Fe2Cu2InAl (space group P-6m2) by PW91 -> total density of states (TDOS) at EF 0.992 states/eV per atom, DOS spin polarization near EF -64.49 %, highest spin moment of any atom 2.326 μB